Calculated properties

Q: What does DFT (PBEsol) give for Li2SnGeN2O2 [Pc]?
A: The reciprocal of the direction-averaged inverse hole effective mass is 1.004 m0 and the mixing energy relative to LiSnNO and LiGeNO in the Pca21 structure is 8.460 meV per atom.

Task: estimate the DFT (PBEsol) result for ordered Ge0.3Si0.7 [Imm2].
Answer: computed band gap 0.41 eV
Experimentally, Ge0.3Si0.7 (alloy, amorphous) has an optical gap of 1.5 eV (film, hydrogenated (a-SiGe:H), Tauc plot).

Task: estimate the DFT-LDA result for V_N^{0} (next to 2 Ta and 4 Ti) in Ti3Ta3C4N2 [P4mm] (48-atom host supercell, chemical potentials taken from the elemental phases) (remark: doubtful: it includes the strain energy of another functional's geometry).
Answer: defect formation energy 3.29 eV

Q: What does DFT (PBEsol) give for InGa3AsPSb2 [Cm]?
A: The average distance from Ga to its 4 nearest neighbors is 2.554 angstrom.

Task: estimate the DFT (PBE) result for Ti2TaVO8 [Pmm2] (remark: doubtful: it includes the strain energy of another functional's geometry).
Answer: formation energy from the elements -2.79 eV atom⁻¹

Task: estimate the DFT-LDA result for a (110) slab of chalcopyrite CuGaSe2 (3.9 Å thick film).
Answer: mean nearest-neighbor separation 2.324 angstrom, separation of the film's two opposite outermost atomic planes 2.761 angstrom and closest atom–atom distance 2.294 angstrom

Task: estimate the DFT (PBEsol) result for N_O (next to 2 Ge and 1 Si) in ordered Ge0.5Si0.5O2 [Cmmm] (1/16 substitution).
Answer: lattice constant a 6.083 angstrom, lattice parameter b 6.156 angstrom, c lattice constant 2.788 angstrom, average distance from the dopant site to its 3 nearest neighbors 1.856 angstrom and lattice volume change on a per-atom basis 0.977 %

Task: estimate the DFT (PBEsol) result for the (010) surface of Ga2AlAsSb2 [Imm2] (6.4 Å film) (remark: doubtful).
Answer: work function 4.75 eV

Q: What does rVV10 give for C [R-3m]?
A: The computed band gap is 0.00 eV.
Experiment gives C (phase not stated) a band gap of 5.3 eV.

Task: estimate the DFT (PBE) result for a (100) slab of rutile VO2 (9.2 Å thick film).
Answer: specific surface energy 0.44 J/m²

Q: What does DFT-LDA give for In_Si in a sheet of GeCr2SiSe6 (1/4 substitution)?
A: The M_tot per cell is 23 μ_B and the largest on-site spin moment is 3.350 μ_B.

Task: estimate the r2SCAN meta-GGA result for Ti2TaNbCo12 [I4/mmm] (remark: doubtful: it includes the strain energy of another functional's geometry).
Answer: formation energy from the elements -0.07 eV atom⁻¹

Task: estimate the PBE0@PBE result for a (110) slab of Zn3SO2 [Cmc21] (10.4 Å thick film).
Answer: computed direct gap E_g,dir 3.836 eV

Q: What does HSE06 hybrid DFT give for Ti_In (next to 4 Sb) in In2Al2AsSb3 [Pmm2] (dopant: Ti, 25%)?
A: The M_tot per cell is 1 μ_B and the largest on-site spin moment is 0.940 μ_B.

Task: estimate the DFT (PBE) result for a (11-20) slab of ordered Ta0.5Nb0.5C [P-6m2] (7.6 Å thick film).
Answer: work function 3.41 eV

Q: What does DFT-LDA give for a (001) slab of Rh2Al9 [P21/c] (4.3 Å thick film)?
A: The D(E) averaged from about 0.2 eV below to about 0.2 eV above E_F is 0.517 states/eV per atom.

Q: What does DFT (PBE) give for a (111) film of Cu (about 10 Å thick, with Ni for the outermost Cu)?
A: The D(E) averaged from about 0.2 eV below to about 0.2 eV above E_F is 1.003 states/eV per atom, the spin polarization near the Fermi level is -56.22 % and the largest on-site spin moment is 0.411 μ_B.

Task: estimate the SevenNet-l3i5 (machine-learned potential) result for a (010) slab of Au2O3 [Fdd2] (12.8 Å thick film).
Answer: specific surface energy 0.84 J/m²

Task: estimate the HSE06@PBE result for a (11-20) slab of SrZrO2 [R3m] (7.3 Å thick film) (remark: doubtful: the step to a band edge, which was taken from another method's bands, may not hold here).
Answer: CBM depth below vacuum 2.24 eV

Q: What does PET-OMAD-S (machine-learned potential) give for Ga3PAsSb [Imm2]?
A: The θ_D from elastic constants is 302.2 K.

Task: estimate the DFT (PBE) result for a (11-20) slab of Sc2InAlN4 [P3m1] (3.5 Å thick film).
Answer: ionization potential 4.46 eV

Q: What does DFT (PBE) give for V_C^{0} in Ti3CN2 [P-3m1] (24-atom host supercell, chemical potentials taken from the elemental phases)?
A: The defect formation energy is 1.04 eV.

Task: estimate the HSE06@PBE result for a (100) slab of Na2MgCl4 [Pbam] (10.3 Å thick film).
Answer: CBM depth below vacuum 2.63 eV

Task: estimate the r2SCAN meta-GGA result for a (110) slab of anatase TiO2 (6.7 Å thick film).
Answer: CBM depth below vacuum 4.19 eV
As measured, TiO2 (anatase, I41/amd) has an electron affinity of 4.1 eV (conduction band minimum relative to vacuum).

Task: estimate the DFT (PBEsol) result for a (110) slab of B20 PtGa (3.5 Å thick film).
Answer: D(E) averaged from about 0.2 eV below to about 0.2 eV above E_F 0.524 states/eV per atom

Q: What does DFT (PBEsol) give for a (10-10) slab of BaCa2F6 [P-3m1] (7.0 Å thick film)?
A: The mean nearest-neighbor separation is 2.252 angstrom, the separation of the film's two opposite outermost atomic planes is 6.054 angstrom and the closest atom–atom distance is 2.086 angstrom.

Q: What does revTPSS give for a (0001) slab of AlP [R-3m] (6.6 Å thick film)?
A: The ionization potential is 5.61 eV.

Q: What does r2SCAN meta-GGA give for Nb substituting for Ti in pyrochlore La2Ti2O7 [Fd-3m] (1 in 8)?
A: The computed widest DOS gap near the Fermi level E_F is 3.240 eV and the computed HOMO-LUMO gap is 0.000 eV.
Measurements on undoped La2Ti2O7 (monoclinic perovskite, P21) find a band gap of 3.8 eV.

Task: estimate the PW91 result for the (110) surface of half-Heusler TiPtGe [F-43m] (10.5 Å film) (remark: doubtful: the gap is so narrow that the bands may be crossed or inverted).
Answer: computed band gap 0.11 eV

Q: What does DFT (PBE) give for NaLiCO3 [C2/m]?
A: The computed band gap is 4.20 eV.

Q: What does HSEsol give for Mg_Na (site 1 of 3) in Na5ReO6 [C2/m] (dopant: Mg, 20%)?
A: The computed widest DOS gap near the Fermi level E_F is 1.634 eV, the computed HOMO-LUMO gap is 1.265 eV, the M_tot per cell is 1 μ_B and the largest on-site spin moment is 0.819 μ_B.

Task: estimate the PBE0 result for ordered Sn0.25Si0.75C [P-43m].
Answer: computed widest DOS gap near the Fermi level E_F 3.211 eV and computed HOMO-LUMO gap 3.211 eV